Computed values

[r2SCAN+D3(BJ)] N [C2/c]: electron effective mass = 1.95 electron masses
[GGA-PBEsol] Na₄HgP₂ (sodium mercury phosphide) [R-3m], ε = +1.5% along [0001], all other strain components zero: electron effective mass = 0.21 electron masses
[r²SCAN] CdZn₄SeTe₄ [Cm], [0001], [1-100] shear strain component = +3.6%: electron effective mass = 0.13 electron masses
[GGA-PBEsol] LaInAl₂O₆ (lanthanum indium aluminum oxide) [R32]: electron effective mass = 0.34 electron masses